Simulation summary

Calculations on In4Se3S in R3m (+2% biaxial strain in the (0001) plane, other dimensions held) with r2SCAN+D3(BJ) yield a mean nearest-neighbour (NN) spacing of 2.635 Å, a shortest S–neighbor distance in the first coordination shell of 2.574 Å and a longest S–neighbour distance in the first coordination sphere of 2.574 Å.

Calculations on orthorhombic InGaAl3As5 in Imm2 (on the lattice of InGaAl3P5) with r2SCAN yield a mean nearest-neighbour (NN) spacing of 2.390 Å and a mean distance between the arsenic site and the 4 closest atoms of 2.407 Å.

Calculations on tetragonal K2CdSiTe4 in I-42m (+3.6% shear strain between [110] and [001]) with r2SCAN yield a mean nearest-neighbour (NN) spacing of 2.838 Å, a shortest Cd–neighbor distance in the first coordination shell of 2.869 Å and a longest Cd–neighbour distance in the first coordination sphere of 2.875 Å.

Calculations on cubic MnAl in Pm-3m (+2% biaxial strain in the (111) plane, other dimensions held) with r2SCAN yield a mean nearest-neighbour (NN) spacing of 2.630 Å, a shortest Al–neighbor distance in the first coordination shell of 2.630 Å and a longest Al–neighbour distance in the first coordination sphere of 2.677 Å.